Computed values

Q: What does LDA give for a neutral P-on-Ga antisite in InGaAlP3 in P21 (24-atom cell, from the pure elements) (remark: doubtful: it includes the strain energy of another functional's geometry)?
A: The formation energy is 2.45 eV.